Calculated properties

When Hg4S2SeTe [P3m1] (P3m1 order with 20% unlike pairs) is calculated with PBE0 (remark: doubtful: it includes the strain energy of another functional's geometry), the total energy with respect to the P3m1 configuration with 40% unlike-atom pairs is -0.953 meV atom⁻¹.